| Crystal | Space group | System | Method | Result |
|---|---|---|---|---|
| TaNiGe | P-6m2 | - | PBEsol | softest optical mode frequency at q = 0 (negative if unstable) 82.53 cm-1 |
| Hf1 Se3 Te1 Zr1 | P3m1, no. 156 | - | r2SCAN+D3(BJ) | softest optical mode frequency at q = 0 (negative if unstable) 22.48 cm-1 |
| C1 In1 O1 Y1 | P63mc, no. 186 | - | HSE06 | softest optical mode frequency at q = 0 (negative if unstable) 61.78 cm-1 |
| Te1 Ti1 | I41md, no. 109 | - | MACE-MPA-0 (machine-learned potential) | softest optical mode frequency at q = 0 (negative if unstable) 103.0 cm-1 |
| Hf2 N4 Ti3 | P-3m1, no. 164 | - | PBEsol | softest optical mode frequency at q = 0 (negative if unstable) 72.75 cm-1; ρ_ph(300 K) in the ab plane 51.33 μΩ-cm; phonon contribution to the c-axis resistivity at room temperature 30.72 μΩ-cm; λ_ep 0.502; electron mean free path (EMFP) at room temperature 3.590 nm |
| In1 O4 W1 | P21/c, no. 14 | ε = -3.6% along [100], all other strain components zero | r2SCAN | softest optical mode frequency at q = 0 (negative if unstable) 90.16 cm-1 |
| NaFeS3 | R-3 | - | r2SCAN | softest optical mode frequency at q = 0 (negative if unstable) 77.28 cm-1 |
| Cd1 Mg4 O6 Zn1 | P-3m1, no. 164 | -1.6% [0001] uniaxial strain | PBEsol | softest optical mode frequency at q = 0 (negative if unstable) 76.34 cm-1; mean κ_lat (T = 300 K) 9.283 W/m-K; κ_lat ⊥ c at room temperature 10.70 W/m-K; lattice thermal conductivity (κ_xx + κ_yy + κ_zz)/3 at room temperature with one isotope per element 9.553 W/m-K |
| C1 Si2 Sn5 | P3m1, no. 156 | at p = 2 GPa | PBEsol | softest optical mode frequency at q = 0 (negative if unstable) 27.72 cm-1 |
| Si1 Ti1 V1 | P4/nmm, no. 129 | +1% [100] uniaxial strain | r2SCAN | softest optical mode frequency at q = 0 (negative if unstable) 167.8 cm-1 |
| Hf1 In1 Zn1 Zr1 | I4/mmm, no. 139 | at p = 5 GPa | PBEsol | softest optical mode frequency at q = 0 (negative if unstable) 79.36 cm-1 |
| Ge3 S2 Sn2 Te3 | Cm, no. 8 | +0.5% [100] uniaxial strain | HSE06 | softest optical mode frequency at q = 0 (negative if unstable) 35.87 cm-1 |
| F2 Fe1 O2 Sr2 | I4/mmm, no. 139 | -3.6% [110] uniaxial strain | HSE06 | softest optical mode frequency at q = 0 (negative if unstable) 118.4 cm-1 |
| Al1 Cu1 Se4 Sn1 | I-4, no. 82 | +1% (001) biaxial strain | PET-OMAD-S (machine-learned potential) | softest optical mode frequency at q = 0 (negative if unstable) 58.84 cm-1 |
| Cu1 Ir1 Ni1 | I4mm, no. 107 | fixed CoNiCu cell | HSE06 | softest optical mode frequency at q = 0 (negative if unstable) 140.4 cm-1 |
| Ga2 S1 Se2 | Cc, no. 9 | - | PBEsol | softest optical mode frequency at q = 0 (negative if unstable) 55.24 cm-1; ⟨ε_∞⟩ 7.340; orientationally averaged refractive index in the long-wavelength limit 2.709 |